We ran MACE-MPA-0 (machine-learned potential) on WIr2Co (Cmcm) and found that its Voigt–Reuss–Hill shear modulus is 189.6 GPa, its Young's modulus (Voigt–Reuss–Hill average) is 484.9 GPa, its Poisson's ratio from the Hill-averaged bulk and shear moduli is 0.279, its aggregate compressional wave velocity VP is 5.716 km/s, its transverse acoustic velocity vT in polycrystalline form is 3.164 km/s and its Debye temperature from elastic constants is 438.1 K.
When In3Al2P5 (R-3m) is calculated with r2SCAN+D3(BJ) (remark: doubtful: it includes the strain energy of another functional's geometry), the formation energy per atom is -0.20 eV atom⁻¹.
We ran evGW0@PBEsol on ordered Sr0.5Ca0.5Se2 (P4/nbm) (in the SrCaTe4 lattice) and found that its calculated minimum direct band gap is 2.857 eV and its median energy of optical transitions is 6.511 eV.
We ran r2SCAN+D3(BJ) on SrVI4 (P2/m) and found that its magnetization M is 0.50 μB per atom.
We ran HSE06+D3 on LaClAt2 (R3m) (+1% (0001) biaxial strain) and found that its calculated minimum direct band gap is 2.958 eV and its directionally averaged hole effective mass (harmonic mean) is 0.529 mₑ.
When GaSiO3 (P-31m) ([1-100]–[0001] shear strain: +1.5%) is calculated with GW (G0W0 from HSE06), the calculated bandgap energy is 6.85 eV.
We ran HSE06 on Co2Ni2Cu3 (Imm2) (at p = 8 GPa) and found that its magnetization M is 0.74 μB per atom.
When Rb2MoWCl12 (R-3m) (+1.5% biaxial strain in the (0001) plane) is calculated with r2SCAN, the V/N is 29.0 Å³ per atom.
When PbPtN (P42/mmc) is calculated with r2SCAN-L, the calculated bandgap energy is 0.00 eV.
When μ-Nb6Fe7 is calculated with HSE06, the magnetization M is 1.36 μB per atom.
When TaNbVWTe8 (Cm) is calculated with r2SCAN, the magnetization M is 0.14 μB per atom.
We ran HSE06 on Ca2MoO5 (C2) (-0.75% (001) biaxial strain) and found that its calculated bandgap energy is 4.54 eV.
We ran rVV10 on C10H6Se2 (P-1) and found that its directionally averaged hole effective mass (harmonic mean) is 1.926 mₑ.
We ran vdW-DF-C09 on Ir3Rh5 (P4/mmm) and found that its V/N is 13.8 Å³ per atom.
We ran r2SCAN-L on Sb4Se2S3 (C2/c) (remark: doubtful) and found that its CBM effective mass is 0.78 mₑ.
When MoRu3 (Pmm2) (+2% strain along [010], no Poisson relaxation) is calculated with r2SCAN, the average nearest-neighbor distance is 2.697 Å, the shortest Ru–X distance (X in the first shell) is 2.691 Å and the distance from Ru to its farthest first-shell neighbor is 2.769 Å.